Calculated properties

Formula	Case	Method	Remark	Result
F-43m SiGe host with aluminum incorporated at 1.56% of the germanium lattice positions (3.7×10²⁰ cm⁻³)	ordered alloy, periodic array of neutral dopants, at the undoped r2SCAN lattice, no spin-orbit coupling	TASK on r2SCAN geometries	not checked against measurements	VBM shift upon doping, with host-core alignment 0.066 eV; Bloch character retained by the valence band edge 97 %; Al character of the VBM 1.4 %; EC(doped) − EC(undoped) with the host cores aligned 0.025 eV; CBM spectral weight 99 %; Al character of the CBM 0.3 %
Al-substituted ZnO (P63mc, Zn-site dopant fraction 1.39%, dopant density 5.9×10²⁰ cm⁻³)	periodic array of neutral dopants, at the undoped r2SCAN lattice, no spin-orbit coupling	LAK on r2SCAN geometries	not checked against measurements	VBM shift upon doping, with host-core alignment -0.028 eV; Bloch character retained by the valence band edge 96 %; Al character of the VBM 0.0 %; EC(doped) − EC(undoped) with the host cores aligned -0.023 eV; CBM spectral weight 100 %; Al character of the CBM 0.5 %
Sb-substituted ZnO (P63mc, Zn-site dopant fraction 2.08%, dopant density 8.8×10²⁰ cm⁻³)	periodic array of neutral dopants, at the undoped r2SCAN lattice, site symmetry 3m, no spin-orbit coupling	HSE06 on r2SCAN geometries	not checked against measurements; another form is close in energy, and other methods may prefer it	VBM shift upon doping, with host-core alignment 0.017 eV; Bloch character retained by the valence band edge 85 %; Sb character of the VBM 0.0 %; EC(doped) − EC(undoped) with the host cores aligned 0.188 eV; CBM spectral weight 81 %; Sb character of the CBM 6.9 %
F-43m InP host with silicon incorporated at 3.7% of the indium lattice positions (7.3×10²⁰ cm⁻³)	periodic array of neutral dopants, at the undoped r2SCAN+rVV10 lattice, no spin-orbit coupling	r²SCAN	not checked against measurements	VBM shift upon doping, with host-core alignment -0.058 eV; Bloch character retained by the valence band edge 95 %; Si character of the VBM 0.3 %; EC(doped) − EC(undoped) with the host cores aligned -0.201 eV; CBM spectral weight 81 %; Si character of the CBM 5.3 %
SiGe:Bi (F-43m, [Bi] = 1.5×10²¹ cm⁻³, 6.25% of the Ge sublattice)	ordered alloy, periodic array of neutral dopants, at the undoped r2SCAN lattice, no spin-orbit coupling	LAK on r2SCAN geometries	not checked against measurements	VBM shift upon doping, with host-core alignment -0.047 eV; Bloch character retained by the valence band edge 98 %; Bi character of the VBM 5.2 %; EC(doped) − EC(undoped) with the host cores aligned -0.167 eV; CBM spectral weight 84 %; Bi character of the CBM 10 %
Fd-3m germanium host with indium impurities at 3.12% occupancy of the Ge site (1.4×10²¹ cm⁻³)	periodic array of neutral dopants, at the undoped r2SCAN lattice, no spin-orbit coupling, conduction band edge taken at L	LAK on r2SCAN geometries	not checked against measurements	VBM shift upon doping, with host-core alignment 0.233 eV; Bloch character retained by the valence band edge 91 %; In character of the VBM 6.1 %; EC(doped) − EC(undoped) with the host cores aligned 0.110 eV; CBM spectral weight 89 %; In character of the CBM 1.2 %
F-43m InP host with silicon incorporated at 1.56% of the indium lattice positions (3.1×10²⁰ cm⁻³)	periodic array of neutral dopants, at the undoped r2SCAN+rVV10 lattice, no spin-orbit coupling	TASK on r2SCAN geometries	not checked against measurements	VBM shift upon doping, with host-core alignment -0.026 eV; Bloch character retained by the valence band edge 97 %; Si character of the VBM 0.1 %; EC(doped) − EC(undoped) with the host cores aligned -0.097 eV; CBM spectral weight 90 %; Si character of the CBM 2.6 %
ZnO (P63mc) with Zr on 1.39% of the Zn sites (5.9×10²⁰ cm⁻³)	periodic array of neutral dopants, at the undoped r2SCAN lattice, no spin-orbit coupling	r²SCAN	not checked against measurements	VBM shift upon doping, with host-core alignment -0.010 eV; Bloch character retained by the valence band edge 92 %; Zr character of the VBM 0.0 %; EC(doped) − EC(undoped) with the host cores aligned -0.026 eV; CBM spectral weight 98 %; Zr character of the CBM 0.6 %
Ge:As (Fd-3m, [As] = 2.0×10²⁰ cm⁻³, 0.463% of Ge sites)	periodic array of neutral dopants, at the undoped r2SCAN lattice, no spin-orbit coupling, conduction band edge taken at L	LAK on r2SCAN geometries	not checked against measurements	VBM shift upon doping, with host-core alignment -0.019 eV; Bloch character retained by the valence band edge 100 %; As character of the VBM 0.3 %; EC(doped) − EC(undoped) with the host cores aligned -0.039 eV; CBM spectral weight 97 %; As character of the CBM 1.2 %
F-43m InP host with tellurium incorporated at 1.56% of the phosphorus lattice positions (3.1×10²⁰ cm⁻³)	periodic array of neutral dopants, at the undoped r2SCAN+rVV10 lattice, no spin-orbit coupling	TASK on r2SCAN geometries	not checked against measurements	VBM shift upon doping, with host-core alignment -0.021 eV; Bloch character retained by the valence band edge 99 %; Te character of the VBM 1.1 %; EC(doped) − EC(undoped) with the host cores aligned -0.025 eV; CBM spectral weight 99 %; Te character of the CBM 0.4 %
Bi-substituted Si3Ge (P-4m2, 12.5% of the Ge sublattice, dopant concentration 1.5×10²¹ cm⁻³)	ordered alloy, periodic array of neutral dopants, at the undoped r2SCAN lattice, no spin-orbit coupling	TASK on r2SCAN geometries	not checked against measurements	VBM shift upon doping, with host-core alignment -0.049 eV; Bloch character retained by the valence band edge 98 %; Bi character of the VBM 6.0 %; EC(doped) − EC(undoped) with the host cores aligned -0.461 eV; CBM spectral weight 83 %; Bi character of the CBM 12 %
InP:Se (F-43m, [Se] = 1.2×10²¹ cm⁻³, 6.25% of the P sublattice)	periodic array of neutral dopants, at the undoped r2SCAN+rVV10 lattice, no spin-orbit coupling	HSE06 on r2SCAN geometries	not checked against measurements	VBM shift upon doping, with host-core alignment -0.100 eV; Bloch character retained by the valence band edge 98 %; Se character of the VBM 3.3 %; EC(doped) − EC(undoped) with the host cores aligned -0.160 eV; CBM spectral weight 98 %; Se character of the CBM 2.8 %